Task: estimate the LAK on r²SCAN geometries result for a Zn atom (neighbours O at 1.88, 2.02 and 2.22 Å; H at 1.60 Å; nearest metal Zn at 2.92 Å; 1.6 Å from the defect) at interstitial H (charge -1; as H on metal; nearest metals Zn at 1.6 Å, Zn at 2.6 Å, Ga at 2.7 Å, Zn at 3.1 Å and In at 3.1 Å) in InGaZnO₄ (amorphous, low density, 5.24 g/cm³) (remark: such values missed their lab check; a learned potential made the glass; usually not the lowest form at this charge).
Answer: ⁶⁷Zn NMR quadrupolar coupling parameter C_Q 32.0 MHz and quadrupole asymmetry parameter η 0.64